1. Dy-doped wurtzite AlN with Dy on 33.3% of cation sites, stress-free, one quasi-random Al32Dy16N48 cell: r2SCAN+rVV10 cell volume normalised by the number of cation sites 25.09 Å³, c/a axial ratio 1.554, ⟨u⟩ 0.3910
2. tetragonal (P42/nmc) HfO2 with Ce on 6.25% of the cation sites, clamped to the polar phase's (001) plane at +2% biaxial strain, in its own lowest orientation, one quasi-random Hf30Ce2O64 cell: r2SCAN+rVV10 (remark: the tetragonal cell is distorted, and is tetragonal only on average) cell volume normalised by the number of cation sites 34.93 Å³, mean in-plane stress (tensile positive) 0.2 GPa
3. Pca21-phase ZrO2 doped with 3.12% La and 3.12% Y (cation-site basis) and containing 1.56% compensating O vacancies (O-site basis), stress-free, one quasi-random Zr30LaYO63 cell, uniform polarization reversal through the tetragonal structure: r2SCAN+rVV10 average volume per cation in the transition-state structure 34.47 Å³, calculated band-gap energy (at the transition state) 3.98 eV
4. sphalerite-type Zn0.67Mg0.33O with Ga occupying 12.5% of the cation sublattice and compensating vacancies occupying 6.25% of it, stress-free, one quasi-random Zn23Mg16Ga6O48 cell: r2SCAN+rVV10 cell volume normalised by the number of cation sites 23.35 Å³
5. zinc blende AlN doped with 16.7% La on the cation sites, stress-free, one quasi-random Al40La8N48 cell: r2SCAN+rVV10 cell volume normalised by the number of cation sites 23.64 Å³
6. layered hexagonal (held flat) ZnO with Mg on 33.3% of the cation sites, stress-free, one quasi-random Zn32Mg16O48 cell: r2SCAN+rVV10 cell volume normalised by the number of cation sites 22.21 Å³, c/a axial ratio 1.258
7. scandium-doped Hf0.5Zr0.5O2 in the polar Pca2_1 phase, Sc on 6.25% of cation sites with compensating V_O on 1.56% of O sites, (111) film at +1% biaxial strain, one quasi-random Hf15Zr15Sc2O63 cell: r2SCAN+rVV10 cell volume normalised by the number of cation sites 33.89 Å³, average polar distortion amplitude per anion, measured from the fluorite positions 0.263 Å, mean in-plane stress (tensile positive) 3.5 GPa
8. yttrium-doped Hf0.5Zr0.5O2 in the polar Pca2_1 phase, Y on 6.25% of cation sites with compensating V_O on 1.56% of O sites, (111) film at +1% biaxial strain, one quasi-random Hf15Zr15Y2O63 cell: r2SCAN+rVV10 cell volume normalised by the number of cation sites 34.25 Å³, average polar distortion amplitude per anion, measured from the fluorite positions 0.263 Å, mean in-plane stress (tensile positive) 3.6 GPa